DFT results

Cu (Fm-3m), Zr_Cu + C_i defect complex, 108-site supercell, 4.10 Å apart, sharing 1 host neighbour, C beside 6 Cu
functional: PBEsol on rescaled r2SCAN geometries
remark: not checked against measurements
binding energy (positive if they attract): -0.015 eV

single Y atom on suspended graphene with a one-ring pore (six C atoms removed) and O substituted at its 6 rim sites
functional: HSE06+rVV10 on r2SCAN+rVV10 geometries
remark: the same calculation in r2SCAN+rVV10 missed its lab check
binding energy (at its deepest site, against the free atom, positive if bound): 2.09 eV
energy relative to an adatom on the pristine sheet (at its deepest site): -0.40 eV

Sc adatom on substrate-free graphene with a 5/7-ring tilt grain boundary of misorientation 21.8°
functional: rev-vdW-DF2 on r2SCAN+rVV10 geometries
remark: the same calculation in r2SCAN+rVV10 missed its lab check
binding energy (at its deepest site, against the free atom, positive if bound): 2.59 eV
energy relative to the free atom (at the transition state for passing through): 3.08 eV
energy relative to an adatom on the pristine sheet (at its deepest site): -1.04 eV
energy relative to an adatom on the pristine sheet (at the transition state for passing through): 4.63 eV

In single atom + V_Se(top) in free-standing 1H-WSe2 monolayer
functional: HSE06+rVV10 on r2SCAN+rVV10 geometries
remark: the same calculation in r2SCAN+rVV10 missed its lab check
binding energy (at its deepest site, against the free atom, positive if bound): 2.50 eV
energy relative to the free atom (at the transition state for passing through): 3.62 eV
energy relative to an adatom on the pristine sheet (at its deepest site): -1.62 eV
energy relative to an adatom on the pristine sheet (at the transition state for passing through): 4.50 eV